[r2SCAN+rVV10] TaPI (space group P3m1) (remark: doubtful: it includes the strain energy of another functional's geometry): energy relative to the P-6m2 order with 30% unlike pairs = -178.2 meV/atom
[PBE+D3(BJ)] MoSSe (space group P-3m1), P-3m1 ordering, 10% unlike pairs: energy relative to the P-6m2 order with 30% unlike pairs = -2.290 meV/atom